We ran transition-state theory on rev-vdW-DF2//r2SCAN+rVV10 on the reaction O-[C3H9Si]* + MoCl5 → O-MoCl4* + [C3H9Si]Cl at a full inhibitor layer of (dimethylamino)trimethylsilane (bound by SiMe3(NMe2) + H* → SiC3H9* + C2H7N; 3.1 per nm²), less one molecule per cell, on hydroxylated monoclinic HfO2(-111), with 2.3 terminal OH and 2.3 bridging OH per nm² (1.31 nm² cell, gas at 10 Pa) (remark: not checked against measurements; other bonds change too; the reference layer relaxed to a lower form; with estimated vibrations) and found that its log10 of the rate constant of the reaction from the adsorbed state in s⁻¹ (400 °C) is 7.3.
When the reaction Ta(NtBu)(NMe2)3 → C10H26N4Ta* + H* (by C-H scission; Ta(NtBu)(NMe2)3 = (tert-butylimido)tris(dimethylamido)tantalum) at a full inhibitor layer of butanethiol (bound by BuSH → C4H9S* + ½ H2; 5.7 per nm²), less one molecule per cell, on bare Ru(0001) surface (supercell area 1.57 nm², p_gas = 10 Pa) is calculated with transition-state theory on optB88-vdW//r2SCAN+rVV10 (remark: not checked against measurements; an unconfirmed saddle; with estimated vibrations), the Arrhenius activation energy of the reaction from the adsorbed state (250 °C) is 2.24 eV, the log10 of the rate constant of the reaction from the adsorbed state in s⁻¹ (250 °C) is -12.8, the log10 of the reverse rate constant in s⁻¹ (250 °C) is 8.6 and the log10 of the reaction probability per collision (250 °C) is -23.7.
We ran r2SCAN+rVV10 on the reaction HfCp(NMe2)3 → C11H22HfN3* + H* (by C-H scission; HfCp(NMe2)3 = (cyclopentadienyl)tris(dimethylamido)hafnium) at a full inhibitor layer of (dimethylamino)dimethyl(octyl)silane (bound by SiMe2(nOct)(NMe2) → SiC11H26N* + CH3*; 1.3 per nm²), less one molecule per cell, on bare W(110) surface (slab cell with a surface area of 1.48 nm²) (remark: the inhibitors move aside, over an unknown barrier) and found that its reacting C-H distance at the transition state is 1.58 Å, its reacting H-W distance at the transition state is 1.83 Å and its reacting C-W distance at the transition state is 2.42 Å.
When the reaction Mo(CO)6 → Mo(CO)5* + CO* at a full inhibitor layer of 2,2,6,6-tetramethyl-3,5-heptanedione (enol) (bound by Hthd → C11H19O2* + ½ H2; 1.7 per nm²) on bare TiN(100) (1.78 nm² cell, gas at 10 Pa) is calculated with transition-state theory on r2SCAN+rVV10 (remark: not checked against measurements; an unconfirmed saddle; its electronic state is in doubt; with estimated vibrations), the Arrhenius activation energy of the reaction from the adsorbed state (250 °C) is 0.45 eV, the log10 of the prefactor of the reaction from the adsorbed state in s⁻¹ (250 °C) is 10.6, the log10 of the rate constant of the reaction from the adsorbed state in s⁻¹ (250 °C) is 6.2 and the log10 of the forward rate per site in s⁻¹, ignoring the reverse reaction (250 °C) is -2.3.
When the reaction [C4H9S]* + MoF6 → F* + [C4H9S]MoF5* at a full inhibitor layer of butanethiol (bound by BuSH → C4H9S* + ½ H2; 5.9 per nm²) on bare Mo(110) surface (slab cell with a surface area of 1.54 nm²) is calculated with optB88-vdW//r2SCAN+rVV10 (remark: not checked against measurements; from a constrained structure, not a true saddle; the top may be a constrained point on the way into the layer), the transition-state energy (relative to the separated reactants) is 0.44 eV.
When H2 adsorbed on methylated amorphous SiO2 (a model of SiOCH), with 2.8 Si-CH3 and 1.4 OH per nm², carrying the product of O-H* + Mo(PhEt)2 → O-Mo(PhEt)(PhEt·H)* (1.45 nm² cell) is calculated with rev-vdW-DF2//r2SCAN+rVV10 (remark: not checked against measurements; one patch of a glass that a learned potential made; the precursor's own reaction is doubtful; the slab may have a lower form), the molecular adsorption energy (negative if bound) is -0.08 eV.
When the reaction N-H* + Ru(dmbd)(CO)3 → N-Ru(CO)3(dmbd·H)* (Ru(dmbd)(CO)3 = tricarbonyl(2,3-dimethylbutadiene)ruthenium) on (0001)-oriented β-Si3N4 surface exposing 6.0 Si-H sites/nm² and 6.0 NH sites/nm² (supercell area 1.50 nm², p_gas = 10 Pa) is calculated with transition-state theory on rev-vdW-DF2//r2SCAN+rVV10 (remark: this method missed its lab check on sticking probabilities; a lower path may exist; with estimated vibrations), the log10 of the net rate per site in s⁻¹, ignoring competing reactions (150 °C) is -32.5, the log10 of the net rate per site in s⁻¹, ignoring competing reactions (250 °C) is -26.5, the log10 of the net rate per site in s⁻¹, ignoring competing reactions (350 °C) is -22.3 and the log10 of the net rate per site in s⁻¹, ignoring competing reactions (450 °C) is -19.3.
When (cyclopentadienyl)tris(dimethylamido)hafnium adsorbed on bare Cu(100) surface (slab cell with a surface area of 1.01 nm²) is calculated with rev-vdW-DF2//r2SCAN+rVV10 (remark: this method missed its lab check on desorption; crowded by its periodic images; the adsorbed molecule has a nearly broken bond), the molecular adsorption energy (negative if bound) is -1.19 eV.
We ran transition-state theory on r2SCAN+rVV10 on the reaction N-H* + Hf(MeCp)2Me(OMe) → N-Hf(MeCp)2Me* + MeOH (Hf(MeCp)2Me(OMe) = methoxo(methyl)bis(methylcyclopentadienyl)hafnium) on Si(100)-(2×1), with one NH2 and one H on each dimer, and every NH2 on the same side of the row (1.18 nm² cell, gas at 10 Pa) (remark: this method missed its lab check on sticking probabilities; a lower path may exist; crowded by its periodic images; with estimated vibrations) and found that its log10 of the prefactor of the reaction from the adsorbed state in s⁻¹ (250 °C) is 11.4 and its log10 of the rate constant of the reaction from the adsorbed state in s⁻¹ (250 °C) is 1.1.
We ran transition-state theory on HSE06-D3(BJ)//r2SCAN+rVV10 on the reaction Si3H8 → SiH(SiH3)2* + H* on bare Ge(100), with buckled dimers (p(2×2)) (1.28 nm² cell, gas at 10 Pa) (remark: r2SCAN+rVV10 missed its lab check on sticking probabilities; a lower path may exist) and found that its Arrhenius activation energy of the reaction from the adsorbed state (250 °C) is 0.63 eV, its log10 of the rate constant of the reaction from the adsorbed state in s⁻¹ (250 °C) is 7.2, its log10 of the reverse rate constant in s⁻¹ (250 °C) is -5.5 and its log10 of the reaction probability per collision (250 °C) is -1.2.
When the reaction [C5H5N]* + Ru(tmm)(CO)3 → [C5H5N]Ru(tmm)(CO)2* + CO (Ru(tmm)(CO)3 = tricarbonyl(trimethylenemethane)ruthenium) at a full inhibitor layer of pyridine (bound by pyridine → C5H4N* + H*; 2.0 per nm²), less one molecule per cell, on amorphous MoO3 slab with a surface OH density of 4.1 per nm², modeling the native oxide on molybdenum (supercell area 1.46 nm², p_gas = 10 Pa) is calculated with transition-state theory on optB88-vdW//r2SCAN+rVV10 (remark: not checked against measurements; a structure isn't fully relaxed; from a constrained structure, not a true saddle; one patch of a glass that a learned potential made; with estimated vibrations), the log10 of the rate constant of the reaction from the adsorbed state in s⁻¹ (250 °C) is -10.0.